Calculated properties

When the asymmetric 48.2° grain boundary (5 -7 1)/(-1 -1 1) (Σ15) in L12 Al3Sc is calculated with r²SCAN, the radius of the largest empty sphere, measured to the nearest nucleus is 2.41 Å.

When Σ5 (310)[001] STGB in fcc Al is calculated with r²SCAN, the radius of the largest interstitial hole, to the nearest nucleus is 2.30 Å.

We ran r²SCAN on the Σ59 (7-13)[11-2] symmetric tilt grain boundary in CsCl-type RhAl and found that its radius of the largest interstitial hole, to the nearest nucleus is 2.24 Å.